DFT results

Within HSE06 ΔSCF on r2SCAN+rVV10 geometries, a surface Zr atom (bonded to 6 O, and to O of the adsorbate; 1.2 Å below the adsorbate-free surface's top heavy atom) beside intact adsorbed Hf(MeCp)2Me(OMe) on hydroxylated m-ZrO2(-111) at a bridging OH coverage of 4.5 nm⁻² (θ = 0.75 nm⁻²) (remark: its lab check passed, but had no case like this; its calibration, in a metal, may not carry over; less sure for a transition metal in a compound) is found to have a Zr 3d5/2 binding energy (referenced to the vacuum level of the adsorbate-free surface, calibrated to one measured line) of 186.49 eV.

An O atom (neighbours Zn at 1.91 Å (which has 5 O), Zn at 1.93 Å (5 O), Zn at 1.95 Å (5 O), Ga at 2.08 Å (5 O); 3.65 Å from the defect) at an O vacancy holding one H (charge +1; as H on metal; the missing O was bonded to 2 In and 2 Zn; nearest metals Zn at 2.0 Å, In at 2.1 Å, In at 2.1 Å, Ga at 3.7 Å and Ga at 3.7 Å) in amorphous In-Ga-Zn oxide (In:Ga:Zn = 5:1:6) was studied in DFT (r2SCAN) (remark: such values missed their lab check; a learned potential made the glass; includes a lasting rearrangement of the glass), where its C_Q(¹⁷O) equals -2.49 MHz and its quadrupolar asymmetry equals 0.48.

the surface step AlH(N(CH3)2)* → H* + Al(N(CH3)2)* on Al-terminated Ni2Al3 (10-11) was studied in optB88-vdW//rev-vdW-DF2 (remark: the same calculation in rev-vdW-DF2 missed its lab check; an earlier saddle may be higher), where its reaction barrier measured from the adsorbed reactant equals 0.54 eV.

interstitial Zr in amorphous HfO2 (defect charge +3, EF at mid-gap, mean over cells (lowest-energy site in each)) was studied in PBEsol on r2SCAN geometries (remark: not checked against measurements; a learned potential made the glass; charge or spin leaves the guest in some cells; this method may prefer other sites), where its solution energy relative to bulk Zr equals -2.80 eV and its insertion energy relative to an isolated Zr atom equals -9.59 eV.